| crystal | space group | system | functional | calculated VBM–CBM gap [eV] | lab value |
|---|---|---|---|---|---|
| BaAuO$_{4}$ | P-1 | lattice fixed to that of BaCuO$_{4}$ | DD-r2SCANH | 2.51 | - |
| Sr$_{2}$Cu | Pnnm | lattice fixed to that of Sr$_{2}$Au | DFT (PBEsol) | 0.00 | - |
| AuBS$_{2}$ | I-42d | - | rev-vdW-DF2 | 1.32 | - |
| 2H-CuAlO$_{2}$ | P6$_{3}$/mmc | - | HSEsol | 3.61 | - |
| Cu2TiP2 | P-3m1 | - | HSE06 hybrid DFT | 0.00 | - |
| HfZrGe$_{2}$O$_{8}$ | I-4m2 | under biaxial strain of -1.5% in the (100) plane | ωB97X | 11.76 | - |
| LiZnAs | P6$_{3}$mc | - | PBEsol+D3(BJ) | 0.55 | LiZnAs (F-43m): band gap = 1.5 eV (direct) |
| Zr$_{2}$MgAl | Pmmm | lattice fixed to that of Zr$_{2}$ZnAl | HSE06 hybrid DFT | 0.00 | - |